Simulation summary

r2SCAN+rVV10 predicts that Sb2CuTe4 (P3m1) (on the lattice of Sb2AgTe4) has a mean nearest-neighbour distance of 2.812 Å and an average distance from the Cu site to its 4 nearest neighbors of 2.556 Å.